polar orthorhombic hafnium dioxide (Pca21, orthorhombic), native O interstitial complexed with a native O interstitial (O_{i}–O_{i}), charge -1, spin 1/2, about C1 symmetry, nucleus: O with 1 O at 1.43 Å and 3 Hf at 2.08 to 2.69 Å, part of the defect, 3.0 Å from the atom with the most spin by PBEsol on HSE06 geometries (remark: this charge is never the stable one; the electron may be partly the host's own) → isotropic ¹⁷O hyperfine coupling a -0.36 MHz, axial ¹⁷O hyperfine coupling b (A∥ = a + 2b) -0.61 MHz, quadrupole coupling eQVzz/h of ¹⁷O -16.6 MHz, net spin on the atom (in its Voronoi cell) 0.002 electrons